Q: What does PBEsol give for WNi3 (I4/mmm)?
A: The bulk modulus B is 277 GPa.